Computed values

* monoclinic LaYRh [No. 14]: r2SCAN volume-normalised absorption cross-section of a small spherical particle in water over 400–700 nm 20 μm²/μm³, volume-normalised absorption cross-section of a small spherical particle in water over 700–1350 nm 6.0 μm²/μm³
* monoclinic Sc6Ge2BiSe3 [No. 12]: r2SCAN volume-normalised absorption cross-section of a small spherical particle in water over 400–700 nm 15 μm²/μm³, volume-normalised absorption cross-section of a small spherical particle in water over 700–1350 nm 5.0 μm²/μm³